According to PBEsol+D3(BJ), K4Si2As3P (Cm) has an electron band mass of 0.77 m₀.

According to PBEsol+D3, Rb2NaP (P63/mmc) (remark: doubtful: the gap is so narrow that the bands may be inverted) has an electron band mass of 0.11 m₀.

At the GGA-PBEsol level, InAl₄PSb₄ (I4̄) shows an electron band mass of 0.31 m₀.

At the r²SCAN+D3(BJ) level, a 2D slab of YZnPS (R3̄m) (1L nanosheet) (remark: doubtful) shows an electron band mass of 0.29 m₀.

According to rVV10, BiAs₃S₆ (P2₁/m) has an electron band mass of 0.26 m₀.

According to r²SCAN+rVV10, YMn₃Ga₄O₁₂ (Im3̄) (remark: not the ground state; doubtful) has an electron band mass of 7.33 m₀.

According to r²SCAN+rVV10, TiRe₂S₃Se₃ (Cm) (remark: doubtful: the gap is so narrow that the bands may be inverted) has an electron band mass of 0.78 m₀.

According to LDA, a sheet of TaOI2 (C2/m) (2 layers) (remark: doubtful) has an electron band mass of 0.32 m₀.

According to TASK, Mg₄As₇P (P1) has an electron band mass of 0.50 m₀.

At the GGA-PBEsol level, Ba₂CaB₂S₆ (C2/m) shows an electron band mass of 0.79 m₀.

At the vdW-DF2 level, Sr₂SbBr (I4₁/amd) shows an electron band mass of 0.18 m₀.

At the GGA-PBEsol level, Ba₂CdP₂ (Ibam) shows an electron band mass of 0.41 m₀.

According to LDA, a 2D slab of SiSe₂ (silicon diselenide) (P4̄m2) (2 monolayers) has an electron band mass of 0.23 m₀.

According to HSE, Cs₂MgBr₂Cl₂ (I4/mmm) has an electron band mass of 0.39 m₀.

At the LDA level, RbScTe₂ (R3̄m) shows an electron band mass of 0.63 m₀.

According to mTASK, a sheet of TiSnPtS6 (R3) (1 layer) has an electron band mass of 1.14 m₀.

According to vdW-DF3-opt2, Rb₂In₂As₂O (C2/m) has an electron band mass of 0.13 m₀.

At the LDA level, CsHgBiF₆ (P312) (remark: doubtful) shows an electron band mass of 4.84 m₀.

According to GGA-PBEsol, Zn₃Cd₅SeTe₇ (Pmm2) has an electron band mass of 0.06 m₀.

At the HSE03 level, a 2D slab of Sn₄SSe₇ (Cm) (1L nanosheet) (remark: doubtful) shows an electron band mass of 0.32 m₀.

According to r²SCAN+D3(BJ), a sheet of GeAs2 (Pbam) (1 layer) has an electron band mass of 0.22 m₀.

At the GGA-PBEsol level, SrCa₅SeTe₅ (Cm) (remark: doubtful) shows an electron band mass of 0.34 m₀.

At the LDA level, a 2D slab of SnO₂ (stannic oxide) (P3̄m1) (3 monolayers) shows an electron band mass of 0.29 m₀.

At the LDA level, a 2D slab of AgBSe₂ (P1̄) (1L nanosheet) shows an electron band mass of 0.51 m₀.

According to rev-vdW-DF2, a 2D slab of PbO (lead monoxide) (Pnma) (1L nanosheet) has an electron band mass of 0.32 m₀.

At the GGA-PBEsol level, KMg₃CdP₃ (Pmm2) shows an electron band mass of 0.40 m₀.

At the LDA level, Cd₅OS₄ (I4̄m2) shows an electron band mass of 0.06 m₀.

At the HISS+SOC level, RaCa₂As₂ (P3̄m1) shows an electron band mass of 0.53 m₀.

At the GGA-PBEsol level, BaInAlTe4 (P4/nbm) shows an electron band mass of 0.22 m₀.

At the AM05 level, Bi₄SnSiO₁₀ (Cm) shows an electron band mass of 0.56 m₀.

According to r²SCAN, wolframite-type magnesium tungsten oxide (P2/c) has an electron band mass of 2.33 m₀.

According to r²SCAN, Cs₂BaSrTe₂F₂ (P4mm) has an electron band mass of 0.86 m₀.